DFT results

* Nb1 Si8 Ti2 V1 (C222): PBEsol ρ 4.707 g/cm³, nearest-neighbor distance averaged over all atoms 2.504 Å, a 8.160 Å, lattice parameter b 8.492 Å, lattice parameter c 4.727 Å, average distance between V and its 10 nearest neighbours 2.620 Å
* Bi1 Sb3 Se2 Te4 (Pm): PBE+D3(BJ) a 7.319 Å, lattice parameter b 4.221 Å, lattice parameter c 10.06 Å, ρ 6.847 g/cm³, nearest-neighbor distance averaged over all atoms 2.948 Å, lattice parameter β (conventional cell) 104.0 °
* Al2 Cu1 Pt1(001) (P2$_{1}$), thickness t = 4.8 Å: PBEsol nearest-neighbor distance averaged over all atoms 2.460 Å, vertical distance between the film's topmost and bottommost nuclei 2.972 Å, shortest interatomic contact 2.437 Å
* Cr2O5 (Pmmn): rev-vdW-DF2 (remark: doubtful) average volume per atom 12.8 Å³ per atom
* Mg1 N2 Zr1 (R-3m): rVV10 calculated lowest direct band-gap energy E$_{dir}$ 2.104 eV
* t-Te, substitutional arsenic impurity, doped at 1 in 27, biaxially strained by +1% in the (0001) plane: PBE+D3(BJ) a 4.353 Å
* ordered Na$_{2}$S$_{0.5}$Se$_{0.5}$(101) (P4/mmm), thickness t = 15.3 Å: AM05 electron affinity (EA) 1.33 eV
* Al1 Ga3 N3 P1 (Cm): r2SCAN shortest interatomic contact 1.967 Å
* ordered ZnS$_{0.6}$Se$_{0.4}$ (Cm), neutral sulfur monovacancy (site 3 of 3), 30 atoms per supercell, pure elements as reference: PBEsol ΔE$_{f}$ 3.76 eV
* Hf1 O2, slab cut parallel to the (001) plane, approximately 10 Å thick, with S on the outermost O sites: r2SCAN calculated lowest direct band-gap energy E$_{dir}$ 3.243 eV
* zinc-blende AlP (F-43m): PET-OMAD-S+D3(BJ) (machine-learned potential) average volume per atom 20.0 Å³ per atom
* ordered SrAl$_{0.25}$Ga$_{0.75}$Ge (P-6m2): SevenNet-l3i5 (machine-learned potential) (remark: doubtful: the cell and its end members may not have kept one structure) mixing energy relative to SrAlGe and SrGaGe in the P-6m2 structure -0.725 meV atom⁻¹
* rhombohedral Bi$_{2}$Te$_{3}$ (R-3m): PBEsol calculated lowest direct band-gap energy E$_{dir}$ 0.350 eV [experiment: smallest direct gap = 0.18 eV]
* Al1 Ga2 Li3 O6(100) (C2/m), thickness t = 12.9 Å: HSE06@PBE calculated lowest direct band-gap energy E$_{dir}$ 3.901 eV
* O4 Sn1 V1 (Cmmm): r2SCAN average volume per atom 11.0 Å³ per atom
* ordered In$_{0.75}$Ga$_{0.25}$Te$_{0.25}$Se$_{0.75}$ (P3m1), bromine incorporated on the selenium sublattice (site 3 of 3), site fraction 1/12: PBE+D3(BJ) (remark: doubtful: the moment doesn't fit the electron count, so bands are partly filled on this k-mesh) calculated widest DOS gap near the Fermi level E$_{F}$ 0.204 eV, calculated occupied-unoccupied gap 0.000 eV
* Cu1 P1 Si1 Zr1(100) (P4/nmm), thickness t = 3.6 Å: r2SCAN electronic DOS in a window of about ±0.2 eV centered on the Fermi energy 0.340 states/eV per atom
* Al3 Ni2 Ti1(10-10) (P-3m1), thickness t = 4.8 Å: LDA (remark: doubtful: it includes the strain energy of another functional's geometry) surface energy 1.70 J/m²
* Cu2 Zn1(100) (C2/m), thickness t = 3.9 Å: PBE workfunction 4.04 eV
* Pt1 Se8 Sn3 (P-3m1): r2SCAN+rVV10 a 3.801 Å
* ordered In$_{0.5}$Al$_{0.375}$Ga$_{0.125}$P$_{0.75}$As$_{0.25}$ (Pm): MACE-MPA-0+D3(BJ) (machine-learned potential) isotropic shear modulus μ (Hill approximation) 28.98 GPa, E$_{VRH}$ 77.39 GPa, max. Γ phonon freq. (computed cell) 427.1 1/cm, mixing energy relative to In$_{2}$Ga$_{2}$P$_{3}$As and In$_{2}$Al$_{2}$P$_{3}$As in the R3m structure 0.926 meV atom⁻¹
* InGaSe2 (R3m), sheet, 1 layer: PBE+D3(BJ) nearest-neighbor distance averaged over all atoms 2.574 Å, thickness t measured between outermost atomic centres 5.132 Å, a 3.892 Å
* ordered NiGe$_{0.5}$Si$_{0.5}$(010) (Pmc2$_{1}$), thickness t = 11.2 Å: r2SCAN (remark: doubtful: it includes the strain energy of another functional's geometry) surface energy 2.15 J/m²
* cubic SrF$_{2}$ (Fm-3m): PBE calculated lowest direct band-gap energy E$_{dir}$ 7.124 eV